Computed values

fluorinated m-HfO2(-111) holding 18.3 F/nm², after 2.3/nm² exchanges of O for 2 F, one impact of a neutral 25 eV Ar atom, incident along the normal, on a line that passes 1.32 Å from F 1.0 Å above the top and 0.56 Å from Hf 0.5 Å below the top, slab at 0 K
functional: r2SCAN molecular dynamics
remark: not checked against measurements; one trajectory, not a mean
θ_f (scattered Ar, from normal): 78 deg
angular deflection of the scattered argon from its initial direction: 102 deg

bare α-Al2O3(0001), one impact of a neutral 25 eV Ar atom, incident along the normal, on a line that passes 0.74 Å from O 0.1 Å below the top and 1.36 Å from Al at the top, slab at 0 K
functional: r2SCAN molecular dynamics
remark: not checked against measurements; one trajectory, not a mean
θ_f (scattered Ar, from normal): 11 deg
angular deflection of the scattered argon from its initial direction: 169 deg